Simulation summary

Compound	Case	Functional	Remark	Result
clean RuAl(110) slab	surface Ru atom (bonded to 6 Al and 4 Ru, and to S of the adsorbate; 0.1 Å above the adsorbate-free surface's top heavy atom; one of 2 alike) beside adsorbed atomic S, areal coverage of 1.00 per square nanometer	r²SCAN ΔSCF on r²SCAN+rVV10 geometries	its lab check passed, but had no case like this; its calibration, in a metal, may not carry over	Ru 3d5/2 core-electron binding energy (CEBE) from EF on a scale anchored to one measured line 278.99 eV
bare Ru(0001)	surface Ru atom (bonded to 9 Ru, and to Nb of the adsorbate; 0.1 Å below the adsorbate-free surface's top heavy atom) beside intact adsorbed NbCl5, coverage 0.99 per nm²	PBEsol ΔSCF on r²SCAN+rVV10 geometries	its lab check passed, but had no case like this	Ru 3d5/2 core-electron binding energy (CEBE) from EF on a scale anchored to one measured line 279.64 eV; Ru 3d5/2 CLS relative to the substrate component -0.35 eV